{"compound": "CrTaO4", "space_group": "P2/c", "method": "r²SCAN+U", "[101] hole mass [m₀]": 3.8, "hole effective mass along [010] [m₀]": 4.7, "effective hole mass 4° away from the [10−1] direction [m₀]": 9.7}
{"compound": "La2(CN2)NI", "space_group": "Cmmm", "method": "r2SCAN", "effective hole mass along the crystallographic c axis [m₀]": 0.77, "hole effective mass along [010] [m₀]": 2.7, "hole effective mass along the a axis [m₀]": 4.8}